Compound & Space group & System & Functional & Remark & Result \\
\hline
(-111) surface of monoclinic ZrO2, hydroxylated with 4.5 bridging OH per nm² & - & reaction O-H* + Zr(NEt2)4 → O-Zr(NEt2)3* + HNEt2 (first ligand exchange), 1.33 nm² cell & r2SCAN+rVV10 & this method missed its lab check on barriers; a barrierless path may exist & forward barrier from the adsorbed state 0.19 eV; E_TS relative to the separated reactants -1.88 eV; reverse barrier height measured from the adsorbed product state 0.92 eV \\
amorphous In2O3 & - & In atom (bonded to 6 O; 3.50 Å from the defect) at interstitial H (charge -1; as H on metal; nearest metals In at 1.9 Å, In at 2.8 Å, In at 2.8 Å, In at 3.1 Å and In at 3.5 Å) & HSE06 on r2SCAN geometries & such values missed their lab check, which had only other elements; a learned potential made the glass; usually not the lowest form at this charge & QCC C_Q for In-115 135 MHz \\
Si(110), with one H on each top Si atom, then modified (H replaced by F: 0.8 per nm²) & - & recoil ejection of SiF from the surface, kick along the outward normal to the group SiF as a whole, which has 3 Si-Si bonds to the surface and whose Si lies 1.31 Å below the highest atom, 1.25 nm² cell at 0 K, one trajectory after a recoil of 10.1 eV & r2SCAN molecular dynamics & - & Δz of SiF at 8.34 fs 0.53 Å; Δz of SiF at 17.1 fs 1.03 Å; Δz of SiF at 27.6 fs 1.56 Å; Δz of SiF at 39.6 fs 2.05 Å; Δz of SiF at 53.1 fs 2.51 Å; Δz of SiF at 71.1 fs 3.02 Å \\
an In vacancy near the interface of Al2O3 on As-terminated In0.5Ga0.5As(001) & - & 5.4 Å into the In0.5Ga0.5As from interface 2, the lower As-terminated (001) face of In0.5Ga0.5As against Al2O3, at a site bonded to 4 As & HSE06 & one site in one model; the defect moves or rebonds away from this site; this method missed its lab check & Fermi level position above the In0.5Ga0.5As VBM where the stable charge state changes between +3 and +1 0.00 eV; E_CBM(In0.5Ga0.5As) − ε(+3/+1) 0.52 eV; (+3/+1) charge transition level above the VBM of amorphous Al2O3 3.58 eV; CTL (+3/+1) depth below the a-Al2O3 CBM 1.86 eV; Fermi level position above the In0.5Ga0.5As VBM where the stable charge state changes between +1 and -1 0.29 eV; E_CBM(In0.5Ga0.5As) − ε(+1/-1) 0.23 eV \\
Al8Mo3 & C2/m & off-center Cl on Al's site, the 4i Al site whose nearest neighbor is Al at 2.65 Å, cell with β = 101° & PBEsol + defect scattering theory & not checked against measurements; only the initial slope, as a whole at.% may add far less; may not be converged with the cell's size & isotropic average of the dilute-limit defect resistivity per at.% 11700 μΩ cm per at.% \\
2H-aluminium nitride & - & defect pair of a Hf-on-Al substitution and a Zr-on-Al substitution (Hf_Al–Zr_Al), charge -1, spin 1/2, about Cs symmetry, nucleus: N with 3 Al at 1.87 to 1.88 Å, 1 Hf at 2.14 Å and 1 Zr at 2.67 Å, 2.67 Å from the atom with the most spin & r2SCAN on HSE06 geometries & in a test radical the isotropic part was over 25% off the all-electron value & ¹⁴N isotropic hyperfine coupling constant 4.25 MHz; nitrogen-14 anisotropic hyperfine parameter (A∥ − a)/2 1.68 MHz \\
reaction Cu(hfac)2(g) + SiH4(g) → Cu(s) + SiH3OC(CF3)(CHC(CF3)(O))(g) + Hhfac(g) & - & Hhfac: hexafluoroacetylacetone (enol), hfac: hexafluoroacetylacetonate & rev-vdW-DF2 & this method missed its lab check, putting depositions too far uphill & electronic reaction energy ΔE_r -1.28 eV; free energy of reaction, ΔG_r, at 200 °C and a partial pressure of 1 bar for each gas -1.43 eV; free energy of reaction, ΔG_r, at 300 °C and a partial pressure of 1 bar for each gas -1.48 eV; free energy of reaction, ΔG_r, at 400 °C and a partial pressure of 1 bar for each gas -1.53 eV \\
the gas-phase protolysis NbH2Cl3 + H2 → NbH3Cl2 + HCl & - & - & r2SCAN-D4//ωB97X-D3(BJ) & the same calculation in ωB97M-V missed its lab check on activation energies; the saddle lies below the separated products & ΔH‡(298 K) relative to separated reactants on the singlet surface 115.5 kJ mol⁻¹ \\
rutile tin(IV) oxide & P42/mnm, no. 136 & As-on-O substitution (As_O), charge +3, As relaxed off the site, like an interstitial beside a vacancy, no free-carrier scattering, 1e20 defects/cm³, averaged over directions & PBEsol (partly with r2SCAN force constants) + T-matrix and Boltzmann transport & the same calculation in r2SCAN missed its lab check on dopants that give free carriers; the defect's scattering is probably a little low & phonon thermal conductivity k_ph at 300 K for a Casimir length of 20 nm 7.00 W/m-K; phonon thermal conductivity k_ph at 300 K for a Casimir length of 100 nm 10.0 W/m-K; phonon thermal conductivity k_ph at 300 K for a Casimir length of 1000 nm 13.3 W/m-K \\
Si0.5Ge0.5(100) with OH bonded to each dimer's Si and H bonded to its Ge, alternating from side to side along the dimer row & - & band of the Ge-H stretch of GeH bonded to Ge and two Si (one mode per cell) at the reacting site before the step O-H* + Hf(NMe2)4 → O-Hf(NMe2)3* + HNMe2, 1.2 nm² cell & PBEsol & not checked against measurements; one random arrangement of the alloy; rough, from few k-points & infrared intensity per cell, sum of the two in-plane polarizations 60 km/mol \\
wurtzite gallium mononitride & - & defect pair of an As-on-N substitution and a B-on-Ga substitution (As_N–B_Ga), charge +4, C1 symmetry, local vibrational mode: the highest of 5 found about its light atoms, an asymmetric N-B-N stretch & r2SCAN & further local modes may be missing & fractional contribution of the defect's boron atom to the kinetic energy of the mode 0.66; mode kinetic energy fraction on N at 1.44 Å from the defect's B 0.27; mode kinetic energy fraction on N at 1.47 Å from the defect's B 0.07; angle between the c axis and the displacement of the defect B atom 49 ° \\
reaction Mo((CH3)3CN)2(NH)* → Mo((CH3)3CNH)((CH3)3CN)N* on Mo/N-terminated β-Mo2N(001) & - & - & r2SCAN+rVV10//rev-vdW-DF2 & this method puts whole depositions too far uphill & reaction energy with each species adsorbed separately 0.21 eV \\